DFT results

| formula | space group | system | functional | remark | result |
|---|---|---|---|---|---|
| tetragonal ruthenium sesquisilicide(102) slab | - | - | r2SCAN meta-GGA | may be polar | surface energy 1.83 J m⁻² |
| Sc2GeAs | P4/mmm, tetragonal | - | r2SCAN meta-GGA | - | formation energy from the elements -1.09 eV per atom |
| eta-Hf3N2 | R-3m | - | r2SCAN, intrinsic part, bands filled at 300 K | - | collinear spin Hall conductivity from r2SCAN with spins parallel to the spin current 120 ħ/e S/cm; r2SCAN SHC -365 ħ/e S/cm |
| Y6PoO12 | R-3, rhombohedral | - | r2SCAN+rVV10 | - | maximum acousto-optic figure of merit M2 for longitudinal waves 0.21 10⁻¹⁵ s³/kg; maximum n⁷p²/(ρv) for Brillouin scattering 19.1 10⁻⁹ m² s/kg; maximum stress-optic constant C 3.67 per TPa |
| Ti3V2Ge3 | P63/mcm | - | r2SCAN meta-GGA | - | density ρ 6.35 g/cm³; energy above the lowest-energy combination of other phases -29 meV per atom; cohesive energy Ec 5.06 eV per atom; density of states at the Fermi level 0.43 per eV per atom |
| SrPtIn(112) slab | Pnma, orthorhombic | - | r2SCAN+rVV10 | - | WF 3.33 eV |
| LaCuOSe (lanthanum copper oxyselenide) | P4/nmm, tetragonal | - | r2SCAN meta-GGA | - | net magnetization 0.00 μ_B/atom |
| Al2Te3 (aluminum telluride) | Cc, monoclinic | (11-2) surface | r2SCAN+rVV10 | - | surface energy 0.51 J m⁻² |
| Ga3AsTe2Se | Cm | - | HSE06 hybrid DFT | - | theoretical smallest valence-to-conduction band separation at the same k-point 1.29 eV |
| chalcopyrite BeSnAs2 | I-42d | (213) surface | r2SCAN+rVV10 | may be polar | surface energy 1.10 J m⁻² |
| Ba2Mg(BO3)2 | R-3m | - | r2SCAN+rVV10 | - | B0 105 GPa |
| YPt3Ge | P4mm, tetragonal | - | r2SCAN meta-GGA | - | net magnetization 0.00 μ_B/atom |
| SiTeS | P-1, triclinic | temperature: 300 | r2SCAN+rVV10 | - | lattice thermal conductivity along the most conductive direction at room temperature (BTE, r2SCAN) 7.79 W/(m·K); Tr(κL)/3 of the isotopically pure material at room temperature (BTE, r2SCAN functional) 3.45 W/(m·K); four-phonon (4ph) share of scattering among the phonons responsible for heat transport at room temperature from the Peierls–Boltzmann equation in r2SCAN 22.1 %; phonon MFP at 50% of cumulative κL at room temperature from the Boltzmann transport equation with r2SCAN 19.3 nm; r2SCAN phonon thermal conductivity in the a direction at room temperature from Boltzmann transport theory 2.71 W/(m·K); phonon thermal conductivity along b at room temperature from r²SCAN Boltzmann transport calculations 7.79 W/(m·K) |
| Yb3PbO | Pm-3m | - | r2SCAN meta-GGA | - | formation energy from the elements -1.71 eV per atom |
| Ti3WN6 | Cmc21 | temperature: 300, grain: 20, mass of: Ti, mass: 91.2 | Boltzmann equation in r2SCAN, with Ti's mass set to 91.2 | - | average lattice thermal conductivity at room temperature (BTE, r2SCAN) with the atomic mass of one element changed 4.67 W/(m·K); phonon thermal conductivity κph in the highest-κ direction at room temperature, from the Boltzmann equation with r2SCAN and a modified mass for one element 6.20 W/(m·K); minimum over directions of the lattice thermal conductivity κl at room temperature from r2SCAN Boltzmann transport with mass substitution on one element 2.30 W/(m·K); κL,max/κL,min at room temperature (r²SCAN, BTE, mass of one element modified) 2.70; isotopically pure average lattice thermal conductivity at room temperature (r2SCAN, BTE, one element's mass changed) 4.69 W/(m·K); mean fractional linewidth ⟨Γ/ω⟩ at room temperature from the phonon BTE (r2SCAN, one element assigned a different mass) 2.44 % |
| Pb3WO6 | C2/c, monoclinic | - | r2SCAN+rVV10 | - | formation energy from the elements -1.78 eV per atom |